(Gd0.375Bi0.625)2Sn2O7 [Fd-3m, No. 227], randomly mixed alloy by r²SCAN (remark: The cell didn't keep the structure that is given, since the atoms of one kind of site moved 0.27 Å together, so its values are those of a distorted form) => mean Gd–O bond distance in the given structure 2.48 Å, mean Bi–O bond distance in the given structure 2.56 Å
Ge0.75Mg0.25Se [Immm], random alloy by r²SCAN+rVV10 (remark: The cell didn't keep the structure that is given, since the atoms of one kind of site moved 0.13 Å together, so its values are those of a distorted form; The semilocal gap was 0.16 eV narrower at other k-points than at the end members' valleys, so the gap is too wide by about that) => mean Ge–Se bond distance in the given structure 2.83 Å, mean Mg–Se bond distance in the given structure 2.77 Å
(Ga0.75Sb0.25)2O3 [C2/m, No. 12], randomly mixed alloy by r²SCAN (remark: The cell didn't keep the structure that is given, since its atoms moved up to 1.4 Å from their sites, so its values are those of a distorted form) => mean Ga–O bond distance in the given structure 1.98 Å, mean Sb–O bond distance in the given structure 2.26 Å
Co0.492Al0.508 [Fm-3m], random alloy by r²SCAN (remark: The cell didn't keep the structure that is given, since it was strained by 26%, so its values are those of a distorted form) => average Co–Co bond length 2.68 Å, mean Co–Al bond distance in the given structure 2.62 Å, average Al–Al bond length 2.79 Å
Sn0.619S0.381O2 [P42/mnm, No. 136], randomly mixed alloy by r²SCAN (remark: The cell didn't keep the structure that is given, since its atoms moved up to 1.0 Å from their sites, so its values are those of a distorted form; Its mixing energy is beyond any such alloy's, so the calculation probably failed) => mean Sn–O bond distance in the given structure 2.12 Å, mean S–O bond distance in the given structure 2.18 Å
Mg0.125Cu0.875WO4 [P2/c, No. 13], randomly mixed alloy by r²SCAN (remark: The cell didn't keep the structure that is given, since it was strained by 7%, so its values are those of a distorted form) => mean Mg–O bond distance in the given structure 2.13 Å, mean Cu–O bond distance in the given structure 2.11 Å